DFT results

Crystal  Case  Theory  Remark  C_Q (e²qQ/h) of ¹⁷O [MHz]  Asymmetry parameter of the nuclear quadrupole interaction
amorphous InGaZnO4  O atom (bonded to 1 In and 2 Ga; 2.32 Å from the defect) at interstitial H (charge +1; as a hydroxyl; nearest metals Zn at 2.5 Å, Ga at 2.5 Å, In at 2.6 Å, In at 3.4 Å and In at 3.4 Å)  r2SCAN meta-GGA  such values missed their lab check; a learned potential made the glass  6.53  0.14